First-principles data

According to HISS, Se substituting for Te (7-fold site) in CuAu2Te4 (space group C2/m) (1 in 16) has a DOS near E$_{F}$ (about ±0.4 eV) of 0.387 states/eV per atom. At the HISS level, a neutral interstitial Li atom in tetragonal K$_{3}$ZnF$_{6}$ (space group I4/m) (30-atom host supercell) shows a DOS near E$_{F}$ (about ±0.4 eV) of 0.339 states/eV per atom. According to LDA, rhombohedral Zr$_{4}$Cu$_{3}$AuAlGa$_{3}$ (space group R3m) has a DOS near E$_{F}$ (about ±0.4 eV) of 0.221 states/eV per atom. At the r²SCAN level, rhombohedral La$_{2}$CoCuO$_{6}$ (space group R$\bar{3}$) (remark: doubtful) shows a DOS near E$_{F}$ (about ±0.4 eV) of 0.166 states/eV per atom, a spin polarisation of the electronic states near the Fermi level of -36.99 % and a maximum local spin moment of 2.661 μ_B. According to r²SCAN, a Li substitutional on Mg in monoclinic MgIn$_{2}$ (space group C2/c) (1 out of 8) has a DOS near E$_{F}$ (about ±0.4 eV) of 0.375 states/eV per atom. At the BEEF-vdW level, a Cd substitutional on In in orthorhombic LaNi$_{2}$In (space group Pmma) (1 out of 8) shows a DOS near E$_{F}$ (about ±0.4 eV) of 0.683 states/eV per atom. According to r²SCAN+SOC, neutral interstitial Y in orthorhombic Y$_{4}$AlS$_{3}$ (space group Cmmm) (32-atom host supercell) has a DOS near E$_{F}$ (about ±0.4 eV) of 0.394 states/eV per atom. According to r²SCAN, the neutral C vacancy (next to 4 Si) in hexagonal MoSi$_{2}$C$_{3}$ (space group P6$_{3}$mc) (48-atom host supercell) has a DOS near E$_{F}$ (about ±0.4 eV) of 0.317 states/eV per atom. According to HSE06, ScMo5 (space group Cmmm) has a DOS near E$_{F}$ (about ±0.4 eV) of 0.479 states/eV per atom. According to PBEsol, a Sr substitutional on Ca in orthorhombic Ca$_{2}$AgGa$_{6}$Sn (space group C222) (1 out of 6) has a DOS near E$_{F}$ (about ±0.4 eV) of 0.257 states/eV per atom. According to BEEF-vdW, a vanadium substitutional on Nb (site 1 of 2) in tetragonal Nb$_{5}$MoSn$_{2}$ (space group P$\bar{4}$m2) (20% V substitution) has a DOS near E$_{F}$ (about ±0.4 eV) of 1.105 states/eV per atom. According to HISS+SOC, rutile iridium oxide has a DOS near E$_{F}$ (about ±0.4 eV) of 0.233 states/eV per atom.